Calculated properties

gaseous C6H6 was studied in PBE0-D3(BJ), where its C-H internuclear distance equals 1.08 angstrom and its C-C distance equals 1.39 Å.

the reactant complex of the gas-phase abstraction Ni(dmap)2 + OH → Ni(CH3N(CH3)CH2C(CH3)O)(dmap) + H2O (doublet; dmap: 1-dimethylamino-2-propoxide) was studied in ωB97X-D3(BJ), where its carbon–hydrogen distance for the bond that the reaction cleaves equals 1.11 angstrom, its bond order (Mayer) of the C–H bond broken on going from reactants to products equals 0.90, its O–H distance (bond formed in the reaction) equals 2.54 angstrom and its O-H Mayer bond order (bond formed by the reaction) equals 0.00.

gaseous CH3CN was studied in PBE0-D3(BJ), where its C-H internuclear distance equals 1.09 angstrom, its C-C distance equals 1.45 Å and its C-N internuclear distance equals 1.15 angstrom.

Within ωB97X-D3(BJ), the gas-phase abstraction Ru(C2H5)Cp(CO)2 + CH3 → Ru(CH3CH)Cp(CO)2 + CH4 is found to have a r(C–H) of the reacting bond in the first reactant of 1.10 angstrom, a Mayer bond order of the reacting C-H bond in the first reactant of 0.95, an atomic charge of Ru in the first reactant from Hirshfeld population analysis of 0.33 e and a Hirshfeld partial charge on C at the reaction center of the first reactant of -0.20 e.